DFT results

HCOOH* dissociation to CHOH* and O* on the Ru(0001) surface at a Cp precoverage of 1.3 nm⁻², 1.59 nm² of surface per periodic cell / harmonic transition-state theory on RPBE//rev-vdW-DF2 / decadic logarithm of the forward rate coefficient in s⁻¹ at 200 °C 2.1 / decadic logarithm of the forward rate coefficient in s⁻¹ at 300 °C 3.9 / decadic logarithm of the forward rate coefficient in s⁻¹ at 400 °C 5.1
loss of one Cl ligand from Al(N(CH3)2)Cl2* to form Al(N(CH3)2)Cl* and Cl* on Ni2Al3(10-11) with Al termination / harmonic transition-state theory on RPBE//rev-vdW-DF2 / decadic logarithm of the forward rate coefficient in s⁻¹ at 200 °C 9.8 / decadic logarithm of the forward rate coefficient in s⁻¹ at 300 °C 10.3 / decadic logarithm of the forward rate coefficient in s⁻¹ at 400 °C 10.8 / log10 of the reverse rate constant in s⁻¹ at 300 °C, per site at unit coverages 9.3 / log₁₀ of the surface reaction probability per collision from the gas phase at 300 °C 0.0